DFT results

RhPd3As8 in #148 / r²SCAN / density of states within about 0.4 eV of the Fermi energy: 0.300 states/eV per atom